Simulation summary

* Ga2Si2O7 (No. 14): DFT-HSE06 average volume per atom 11.0 A^3/atom
* BaPd2Ga (No. 59): r2SCAN+rVV10 average volume per atom 23.2 A^3/atom